Computed values

The reaction Ti(NMe2)4 → C8H23N4Ti* + H* (by C-H scission; Ti(NMe2)4 = tetrakis(dimethylamido)titanium) at a full inhibitor layer of (dimethylamino)trimethylsilane (bound by SiMe3(NMe2) → SiC5H14N* + ½ H2; 1.9 per nm²) on bare Ru(0001) (1.57 nm² cell, gas at 10 Pa) was studied in transition-state theory on optB88-vdW//r2SCAN+rVV10 (remark: not checked against measurements; assumes that the H is carried off; the inhibitors move aside, over an unknown barrier; with estimated vibrations), where its log10(net TOF / s⁻¹) at 150 °C, without competing reactions equals -12.8, its log10(net TOF / s⁻¹) at 250 °C, without competing reactions equals -11.7 and its log10(net TOF / s⁻¹) at 350 °C, without competing reactions equals -10.9.
The reaction O-H* + APTES → O-Si(OEt)2(C3H8N)* + EtOH (APTES = (3-aminopropyl)triethoxysilane) on methylated amorphous SiO2 (a model of SiOCH), with 2.8 Si-CH3 and 1.4 OH per nm² (1.45 nm² cell, gas at 10 Pa) was studied in transition-state theory on optB88-vdW//r2SCAN+rVV10 (remark: r2SCAN+rVV10 missed its lab check on sticking probabilities; one patch of a glass that a learned potential made; the slab may have a lower form), where its log10(net TOF / s⁻¹) at 150 °C, without competing reactions equals -2.3, its log10(net TOF / s⁻¹) at 250 °C, without competing reactions equals -1.7, its log10(net TOF / s⁻¹) at 350 °C, without competing reactions equals -2.4 and its log10(net TOF / s⁻¹) at 450 °C, without competing reactions equals -2.8.
Within transition-state theory on optB88-vdW//r2SCAN+rVV10, the reaction [C2H2N3]* + HfCl4 → Cl* + [C2H2N3]HfCl3 at a full inhibitor layer of 1,2,4-triazole (bound by triazole + NH2* → C2H2N3* + NH3; 3.4 per nm²) on amorphous Si3N4 with 4.3 NH2 and 4.3 NH per nm² (1.16 nm² cell, gas at 10 Pa) (remark: not checked against measurements; its edge-sharing tetrahedra may be unusually reactive; one patch of a glass that a learned potential made; the slab has a lower form; with estimated vibrations) is found to have a log10(net TOF / s⁻¹) at 150 °C, without competing reactions of -13.0, a log10(net TOF / s⁻¹) at 250 °C, without competing reactions of -8.1 and a log10(net TOF / s⁻¹) at 350 °C, without competing reactions of -6.3.
The reaction O-H* + HfCl4 → O-HfCl3* + HCl at a full inhibitor layer of acetylacetone (enol) (bound by Hacac + OH* → C5H7O2* + H2O; 3.0 per nm²), less one molecule per cell, on m-ZrO2(-111) hydroxylated with 4.5 bridging OH nm⁻² (cell footprint 1.33 nm², gas pressure set to 10 Pa) was studied in transition-state theory on r2SCAN+rVV10 (remark: not checked against measurements; a lower path may exist; from a constrained structure, not a true saddle; the reference layer relaxed to a lower form; the top may be a constrained point on the way into the layer; with estimated vibrations), where its log10(net TOF / s⁻¹) at 150 °C, without competing reactions equals 2.3, its log10(net TOF / s⁻¹) at 250 °C, without competing reactions equals 3.9 and its log10(net TOF / s⁻¹) at 350 °C, without competing reactions equals 4.1.